Computed values

[r²SCAN with hybrid band edges] a-Ba0.9Mg0.1O in contact with GaN (remark: a learned potential made the glass; this method failed a lab check: barrier for electrons): CBO (barrier for electrons) = 1.264 eV
[r²SCAN with HSE06 band edges] TaGe2 on InGaAs2(110) (remark: this method failed a lab check: a barrier's change between two contacts on one III–V crystal; this method failed a lab check: a barrier's change between two nitrides or other such compounds on Si or Ge): φ_Bn = -0.04 eV, φ_Bp = 0.56 eV
[r²SCAN+rVV10 with HSE06 band edges] PbI2 monolayer supported on Co (0001) (remark: the sheet didn't stay whole; this method failed a lab check: a barrier's change between two contacts, against spectra): φ_Bn = 0.452 eV
[r²SCAN+rVV10 with HSE06 band edges] tetragonal TaAs (103)/eulytite-type Bi4Ge3O12 (110) contact (remark: this method failed a lab check: a barrier's change between two metals on one substrate): φ_Bn = 1.59 eV
[r²SCAN+rVV10 with HSE06 band edges] α-Ga (001)/monoclinic Bi2Se3O10 (110) contact (remark: this method failed a lab check: a barrier's change between two metals on one substrate): φ_Bn = 0.90 eV
[r²SCAN with HSE06 band edges] Yb3Si5 on F-terminated diamond(001) (remark: this method failed its lab check): φ_Bn = 0.34 eV, φ_Bp = 4.96 eV
[r²SCAN with HSE06 band edges] Nb2Se3/SiGe (001) stack (remark: this method failed its lab check): φ_Bn = 0.56 eV, φ_Bp = 0.48 eV
[r²SCAN+rVV10 with HSE06 band edges] PbI2 monolayer supported on As (0001) (remark: this method failed a lab check: a barrier's change between two contacts, against spectra): φ_Bn = 0.068 eV